Computed values

hybrid DFT (HSE06) predicts that anatase-type SnO2 has a calculated E_gap of 3.48 eV. When SnO2 (rutile, P42/mnm) is measured, the band gap is 3.5 eV.
hybrid DFT (HSE06) gives monoclinic MoO2 in P21/c a calculated E_gap of 0.00 eV.
DFT (PBE) predicts that CsBaBr2Cl in Pnma (no spin) has a calculated E_gap of 4.69 eV.
r²SCAN+rVV10 gives Li2ReI6 in P-62m a calculated E_gap of 0.50 eV.
r²SCAN+rVV10 predicts that KBS2 in C2/c has a calculated E_gap of 2.86 eV.
DFT (r2SCAN) predicts that LaFe3Ge in P4/nmm has a calculated E_gap of 0.00 eV.
hybrid DFT (HSE06) gives NbBr4 in Fdd2 a calculated E_gap of 1.07 eV.
hybrid DFT (HSE06) predicts that Pb2MgF6 in P42/mnm has a calculated E_gap of 5.39 eV.